We ran r²SCAN on ScHf2P (Cmcm) and found that its shear modulus is 66.0 GPa, its Young's modulus is 167 GPa, its Poisson ratio is 0.26, its density is 9.19 g/cm³, its hydrostatic bulk modulus is 117 GPa and its universal anisotropy index is 0.42.
We ran r2SCAN shifted to the HSE06 gap+SOC on cubic NpO6Rb2Y (Fm-3m, #225) and found that its refractive index at long wavelengths is 2.03, its electronic permittivity is 4.13, its refractive index at 589 nm is 2.11, its onset of direct absorption at 1 per μm is 2.79 eV, its calculated onset above band gap is 0.06 eV and its onset of direct absorption at 10 per μm is 3.99 eV.
When trigonal As2Mg2Pu (P-3m1, #164) is calculated with r²SCAN, the magnetisation is 0.60 T and the spin polarisation at Fermi level is 94 %.
We ran r2SCAN+U on EuRu2Si2 (I4/mmm) and found that its mean spins with what they induce (Eu) is 7.14 μB.